Simulation summary

1. monoclinic V2W2B3C in #8: SCAN density of states within about 0.4 eV of the Fermi level 0.443 states/eV per atom
2. V6FeIr in Pm-3, Co substituting for Fe, 1 in 4: DFT (PBEsol) density of states within about 0.4 eV of the Fermi level 0.819 states/eV per atom
3. monoclinic MgLu2TiO6 in #14, Bi_Ti center, substitution level 1/4: DFT (PBEsol) net spin moment of the cell 1 μB, largest spin moment on one atom 0.162 μB
4. TaPd5Al in P4/mmm, Nb substituting for Ta, 1 in 4: mBEEF density of states within about 0.4 eV of the Fermi level 0.435 states/eV per atom
5. rhombohedral PbBi2Po4 in #166: rVV10 lowest optical phonon at the zone centre (negative if imaginary) 28.27 cm⁻¹
6. tetragonal Ca2Pd4AlGe3 in #115, In_Al center, substitution level 1/4: DFT (PBEsol) density of states within about 0.4 eV of the Fermi level 0.517 states/eV per atom
7. In7P6Sb in R3m, neutral P vacancy (site 2 of 6), 42-atom cell: hybrid DFT (HSE06) (remark: doubtful: the moment doesn't fit the electron count, so bands are partly filled on this k-mesh) computed gap between filled and empty levels 0.000 eV, net spin moment of the cell 1.5 μB, largest spin moment on one atom 0.122 μB
8. rock-salt calcium oxide, Ge_O center, doped with 12.5% germanium: hybrid DFT (HSE06) (remark: doubtful) computed widest gap near the Fermi level 1.031 eV; vs experiment: undoped CaO (Fm-3m): band gap = 6.9 eV (direct, from optical data)
9. hexagonal Sc6RhAs2 in #189, (10-10)-oriented surface, 6.3 Å thick layer: r2SCAN+SOC (remark: doubtful: it includes the strain energy of another functional's geometry) surface energy 0.98 J/m2
10. rhombohedral Au2SbTe in #166, (11-20)-oriented surface, 8.1 Å thick layer: r2SCAN+SOC work function 4.85 eV
11. Ba2PtInO6 in Fm-3m, C substituting for O, 1 in 24: r2SCAN+D3(BJ)-ATM substitution energy 5.32 eV
12. trigonal Fe2Al in #164: DFT (LDA) elastic constant C12 136.1 GPa, elastic constant C13 82.33 GPa, elastic constant C33 373.2 GPa, elastic constant C44 83.70 GPa, largest spin moment on one atom 1.951 μB, magnetocrystalline anisotropy (positive for an easy axis) -0.072 meV/atom
13. hexagonal Pd5Zn in #189, (10-10)-oriented surface, 12.3 Å thick layer: r2SCAN+D3(BJ) surface energy 2.27 J/m2
14. rhombohedral TaMoN in #160, (11-20)-oriented surface, 4.4 Å thick layer: DFT (r2SCAN) surface energy 2.70 J/m2
15. Y5HfP6 in C2/m, S substituting for P (site 1 of 2), 1 in 18: DFT (r2SCAN) (remark: doubtful: the average over energy may be far from the value at the Fermi level itself, and can even change the other way) density of states within about 0.4 eV of the Fermi level 0.195 states/eV per atom
16. VPd5Au2 in I4/mmm, (100) surface, 5.9 Å film: DFT (r2SCAN) (remark: doubtful) work function 4.90 eV